First-principles data

[transition-state theory on r2SCAN+rVV10] clean Ru(0001), RuO4 adsorbed on a full inhibitor layer of octylphosphonic acid (bound by OctPO3H2 → PC8H18O3* + ½ H2; 5.7 per nm²), less one molecule per cell,, surface cell area 1.57 nm² (remark: not checked against measurements; the adsorbed precursor is ionized, so this holds only at about one per cell; the reference layer relaxed to a lower form; with estimated vibrations): Arrhenius desorption activation energy of the intact molecule at 250 °C = 1.30 eV, log10 of the prefactor of molecular desorption in s⁻¹ at 250 °C = 15.4, log10(k_des/s⁻¹) for molecular desorption at 150 °C = -0.1, log10(k_des/s⁻¹) for molecular desorption at 250 °C = 2.9, log10(k_des/s⁻¹) for molecular desorption at 350 °C = 4.9